- Ti<sub>2</sub>VC<sub>2</sub> in C2/m, No. 12: PBEsol Debye temperature Θ<sub>D</sub> from the average sound velocity 724.0 K